DFT results

## Ge5Si11 [Pm], +0.5% biaxial strain in the (001) plane
PBE0@PBE results
calculated band gap: 1.66 eV

## monoclinic C6Ta4TiW [#12]
r2SCAN meta-GGA results
calculated band gap: 0.00 eV

## monoclinic AuCuIn2Sn6 [#5]
GGA-PBE results
calculated band gap: 0.00 eV

## cubic O2Ti [#227], cell parameters taken from GeO2
GLLB-SC results
calculated band gap: 6.60 eV
lab value: unstrained O2Ti (anatase, I41/amd): band gap = 3.25 eV